Calculated properties

Compound & System & Functional & Remark & Result \\
\hline
In-Zn-O in the amorphous phase (In:Zn at. ratio 1:1) & Zn atom (bonded to 4 O; 3.83 Å from the defect) at interstitial H (charge -1; as a hydroxyl; nearest metals Zn at 2.6 Å, Zn at 2.6 Å, In at 2.7 Å, In at 2.7 Å and Zn at 3.0 Å) & r²SCAN & such values missed their lab check; a learned potential made the glass; it may ionize in a larger cell; metals trap two of the electrons, and in HSE06 such forms are almost never as stable as charge +1; includes a lasting rearrangement of the glass & zinc-67 quadrupolar coupling C_Q -17.4 MHz; electric field gradient asymmetry parameter 0.71 \\
In-Zn-O in the amorphous phase (In:Zn at. ratio 1:5) & Zn atom (bonded to 4 O; 3.15 Å from the defect) at interstitial H (charge -1; as a hydroxyl; nearest metals Zn at 2.5 Å, Zn at 2.5 Å, Zn at 2.5 Å, Zn at 2.6 Å and Zn at 3.1 Å) & LAK on r²SCAN geometries & such values missed their lab check; a learned potential made the glass; it may ionize in a larger cell; metals trap two of the electrons, and in HSE06 such forms are almost never as stable as charge +1 & zinc-67 quadrupolar coupling C_Q 16.3 MHz \\